First-principles data

Crystal; Symmetry; Functional; Calculated band gap [eV]
Bi2ScAlO6; P4/mmm; HSEsol; 1.88